r²SCAN+rVV10 on r²SCAN geometries gives an Ir atom dissolved interstitially in amorphous WO₃ (mean over cells' lowest sites) (remark: not checked against measurements; a learned potential made the glass; charge or spin leaves the guest in some cells; an electronic state is unsure) a transition level above valence band (+2/+1) of 2.18 eV.
DD-RSH-CAM predicts that an interstitial As atom (Asᵢ) in rhombohedral LaAlO₃ (R3̄c) (remark: a lower state may be missing; the guest may have taken a host atom's site; r2SCAN misplaces the host's 4f levels; an unsure finite-size correction; the host's gap may be too wide; this method missed its lab check) has a transition level above valence band (+5/+3) of 2.65 eV and a transition level below conduction band (+5/+3) of 3.77 eV.
hybrid DFT (HSE06) gives P on Ta's site in ferroelectric LiTaO3 (R3c) (remark: the carriers may be the host's own; a charge may not be stable; the host's gap is unsure) a transition level above valence band (+4/+2) of 1.73 eV and a transition level below conduction band (+4/+2) of 3.70 eV.
HISS gives Al-site Si paired with an interstitial H atom (Si_Al–Hᵢ) in α-Al₂O₃ (R3̄c) (net spin 1 μB at charge +1 and 0 μB at charge 0, in a metastable form at charge 0) (remark: one charge is never the lowest (negative U); this method missed its lab check) a transition level above valence band (+1/0) of 5.15 eV and a transition level below conduction band (+1/0) of 4.29 eV.